Simulation summary

Task: estimate the r2SCAN+rVV10 result for Al-doped tetragonal (P42/nmc) HfO2 with Al on 6.25% of cation sites and compensating vacancies on 1.56% of O sites (clamped to the polar phase's (111) plane at +3% biaxial strain, in its own lowest orientation, one quasi-random Hf30Al2O63 cell) (remark: this method missed its lab check; the tetragonal cell is distorted, and is tetragonal only on average).
Answer: mean strain-clamped static permittivity, electronic plus ionic 36.6, out-of-plane static dielectric constant (constant strain, fourfold axis ~55° from the surface normal) 26.8, smallest principal component of the clamped static dielectric tensor 18.6, intermediate principal static κ at fixed strain 31.5 and largest principal static relative permittivity ε^S 59.9

Task: estimate the r2SCAN+rVV10 result for lanthanum and tantalum co-doped Hf0.5Zr0.5O2, monoclinic P21/c polymorph, 12.5% and 12.5% of cation sites respectively (stress-free, one quasi-random Hf12Zr12La4Ta4O64 cell).
Answer: mean strain-clamped static permittivity, electronic plus ionic 21.4, smallest principal component of the clamped static dielectric tensor 16.9, intermediate principal static κ at fixed strain 22.6 and largest principal static relative permittivity ε^S 24.6

Q: What does DFT-LDA give for polar orthorhombic (Pca21) HfO2 with uncompensated vacancies on 1.56% of the O sites (stress-free, Hf32O63 cell) (remark: not checked against measurements)?
A: The mean strain-clamped static permittivity, electronic plus ionic is 21.2, the average high-frequency dielectric constant ε∞ is 5.36, the static relative permittivity εr along the long axis a at constant strain is 19.1, the εb at fixed strain (static) is 23.5 and the κ along the polar axis c (static, fixed strain) is 20.9.

Task: estimate the hybrid DFT (HSE06) result for P42/nmc tetragonal ZrO2 containing 12.5% gallium and 12.5% tantalum on the metal sites (stress-free, one quasi-random Zr24Ga4Ta4O64 cell) (remark: the same calculation in r2SCAN+rVV10 missed its lab check; the tetragonal cell is distorted, and is tetragonal only on average).
Answer: mean strain-clamped static permittivity, electronic plus ionic 44.1, smallest principal component of the clamped static dielectric tensor 18.4, intermediate principal static κ at fixed strain 49.7 and largest principal static relative permittivity ε^S 64.2

Q: What does DFT (r2SCAN) give for m-phase ZrO2 (P21/c) with a tellurium content of 3.12% of all cations (stress-free, one quasi-random Zr31TeO64 cell)?
A: The mean strain-clamped static permittivity, electronic plus ionic is 20.6, the smallest principal component of the clamped static dielectric tensor is 17.2, the intermediate principal static κ at fixed strain is 21.8 and the largest principal static relative permittivity ε^S is 23.0.

Q: What does DFT (r2SCAN) give for monoclinic P21/c Hf0.5Zr0.5O2 with 18.8% cation-site Y doping and 4.69% of O sites vacant for charge compensation (stress-free, one quasi-random Hf13Zr13Y6O61 cell)?
A: The mean strain-clamped static permittivity, electronic plus ionic is 18.0, the smallest principal component of the clamped static dielectric tensor is 15.9, the intermediate principal static κ at fixed strain is 18.5 and the largest principal static relative permittivity ε^S is 19.5.

Q: What does r2SCAN+rVV10 with PBEsol's Born charges and ε∞ give for anatase-type TiO2 doped with 1 Ti-site Bi and 1 O-site F per 8 formula units (lowest arrangement found, stress-free, space group Cm, the ideal anatase cell's axes a ≤ b, single domain at 0 K and fixed strain) (remark: this method missed its lab check; a very soft mode makes the permittivity uncertain along one axis; functionals give different space groups; the cell is polar, so this may be a frozen ferroelectric's response)?
A: The Tr(ε_static)/3 is 87.4, the static dielectric tensor component εaa is 38.5, the static permittivity εb is 196 and the static k value in the c direction is 27.8.

Task: estimate the DFT (PBEsol) result for m-phase ZrO2 (P21/c) with a silicon content of 6.25% of all cations (clamped to the polar phase's (111) plane at -1% biaxial strain, in its own lowest orientation, one quasi-random Zr30Si2O64 cell) (remark: not checked against measurements; the monoclinic phase is strongly distorted; linear only in small fields).
Answer: mean strain-clamped static permittivity, electronic plus ionic 25.8, clamped static ε⊥, with the long axis at approx. 55° and the twofold axis at approx. 55° to the film normal and the normal within its acute angle 22.9, smallest principal component of the clamped static dielectric tensor 18.0, intermediate principal static κ at fixed strain 25.1 and largest principal static relative permittivity ε^S 34.2

Q: What does DFT-LDA give for anatase TiO2 ((101) film at 0% biaxial strain, space group I41/amd, the ideal anatase cell's axes, single domain at 0 K and fixed strain) (remark: the same calculation in r2SCAN+rVV10 missed its lab check)?
A: The Tr(ε_static)/3 is 44.7, the out-of-plane static κ is 49.8, the static dielectric tensor component εaa is 53.3, the static permittivity εb is 53.2 and the static k value in the c direction is 27.5.

Task: estimate the DFT (r2SCAN) result for cerium-doped Hf0.5Zr0.5O2 in the polar Pca2_1 phase, Ce on 12.5% of cation sites ((001) film at -2% biaxial strain, one quasi-random Hf14Zr14Ce4O64 cell) (remark: not checked against measurements).
Answer: mean strain-clamped static permittivity, electronic plus ionic 24.5, through-thickness static dielectric constant at fixed strain 27.3, average high-frequency dielectric constant ε∞ 5.15, static relative permittivity εr along the long axis a at constant strain 21.2, εb at fixed strain (static) 25.0 and κ along the polar axis c (static, fixed strain) 27.3

Q: What does r2SCAN+rVV10 with PBEsol's Born charges and ε∞ give for anatase TiO2:Lu (2 Lu replacing Ti, 1 O vacancy, 8-formula-unit cell) (lowest arrangement found, stress-free, space group P1, the ideal anatase cell's axes a ≤ b, single domain at 0 K and fixed strain) (remark: this method missed its lab check; the anatase cell is probably only metastable; the anatase cell is partly reconstructed)?
A: The Tr(ε_static)/3 is 20.4, the static dielectric tensor component εaa is 16.4, the static permittivity εb is 22.4 and the static k value in the c direction is 22.3.

Q: What does r2SCAN+rVV10 give for tetragonal HfO2 in P42/nmc with Gd at 12.5% and Si at 6.25% of the cation sites and O vacancies at 3.12% of the O sites for charge neutrality (stress-free, one quasi-random Hf26Gd4Si2O62 cell) (remark: this method missed its lab check; the tetragonal cell is distorted, and is tetragonal only on average)?
A: The mean strain-clamped static permittivity, electronic plus ionic is 24.7, the smallest principal component of the clamped static dielectric tensor is 20.8, the intermediate principal static κ at fixed strain is 25.5 and the largest principal static relative permittivity ε^S is 27.8.

Q: What does DFT-LDA give for polar orthorhombic (Pca21) ZrO2 with N on 1.56% of the anion sites and F on 1.56% of the anion sites (stress-free, Zr32O62NF cell)?
A: The mean strain-clamped static permittivity, electronic plus ionic is 24.3, the static relative permittivity εr along the long axis a at constant strain is 21.2, the εb at fixed strain (static) is 26.2 and the κ along the polar axis c (static, fixed strain) is 25.5.

Q: What does DFT (r2SCAN) give for monoclinic P21/c ZrO2 with 6.25% cation-site In doping and 1.56% of O sites vacant for charge compensation (clamped to the polar phase's (001) plane at -2% biaxial strain, in its own lowest orientation, one quasi-random Zr30In2O63 cell) (remark: not checked against measurements)?
A: The mean strain-clamped static permittivity, electronic plus ionic is 18.8, the static permittivity normal to the film at fixed strain, with its long axis along the film's normal and its twofold axis in the film's plane is 16.1, the average high-frequency dielectric constant ε∞ is 4.82, the smallest principal component of the clamped static dielectric tensor is 15.8, the intermediate principal static κ at fixed strain is 19.9 and the largest principal static relative permittivity ε^S is 20.7.

Task: estimate the r2SCAN+rVV10 result for Mg-doped polar orthorhombic ZrO2 (Pca2₁) with Mg on 6.25% of cation sites and charge-compensating vacancies on 3.12% of O sites ((001) film at +2% biaxial strain, one quasi-random Zr30Mg2O62 cell) (remark: not checked against measurements; linear only in small fields).
Answer: mean strain-clamped static permittivity, electronic plus ionic 30.2, through-thickness static dielectric constant at fixed strain 38.8, static relative permittivity εr along the long axis a at constant strain 21.5, εb at fixed strain (static) 30.4 and κ along the polar axis c (static, fixed strain) 38.8

Task: estimate the r2SCAN+rVV10 with PBEsol's Born charges and ε∞ result for perovskite (SrTiO3)_8 containing 1 Ti-site Ta and 1 O-site N (lowest arrangement found, stress-free, space group P1, pseudocubic axes a ≤ b ≤ c, single domain at 0 K and fixed strain) (remark: this method missed its lab check; a very soft mode makes the permittivity uncertain along one axis; the cell is polar, so this may be a frozen ferroelectric's response; omits the quantum motion that keeps real SrTiO3 non-polar).
Answer: Tr(ε_static)/3 237, static dielectric tensor component εaa 329, static permittivity εb 272 and static k value in the c direction 109